{"formula": "Cu1 Pt8", "sg": "I4/mmm, no. 139", "xc": "EAM (force field)", "c44 [GPa]": 91.52, "highest phonon frequency at q = 0 for the cell used in the calculation [cm-1]": 183.6, "VRH Poisson's ratio": 0.381, "longitudinal sound velocity v_l (polycrystalline) [km/s]": 4.276, "polycrystalline transverse sound velocity [km/s]": 1.875, "θ_D from the mean sound velocity [K]": 258.1}